crystal  symmetry  case  method  remark  result
alpha-quartz SiO2  P3221  Pt substitutional on Si (Pt_Si), ground-state configuration in each charge state  HSEsol  a doubtful state; depends on the cell's size; not checked against measurements  pressure coefficient of the transition level's height above the valence band (0/-1) 73 meV/GPa; pressure coefficient of the transition level's depth below the conduction band (0/-1) 31 meV/GPa
bixbyite In2O3  -  complex of a N substitutional on O and a missing In atom (N_O–V_In), ground-state configuration in each charge state  HSE  an unsure charge correction; its two charges lie on unlike sites or axes; not checked against measurements  pressure coefficient of the transition level's height above the valence band (+4/+2) -28 meV/GPa; pressure coefficient of the transition level's depth below the conduction band (+4/+2) 65 meV/GPa
rhombohedral LaAlO3  -  complex of a missing Al atom and a missing O atom (V_Al–V_O), ground-state configuration in each charge state  HSE  rough, as the host's stress is far from linear; not checked against measurements  pressure coefficient of the transition level's height above the valence band (-2/-3) 13 meV/GPa; pressure coefficient of the transition level's depth below the conduction band (-2/-3) -22 meV/GPa
hexagonal La2O3  P-3m1  complex of a Si substitutional on La and a missing O atom (Si_La–V_O), ground-state configuration in each charge state  HSE  an unsure charge correction; not checked against measurements  pressure coefficient of the transition level's height above the valence band (+3/+2) -11 meV/GPa; pressure coefficient of the transition level's depth below the conduction band (+3/+2) 16 meV/GPa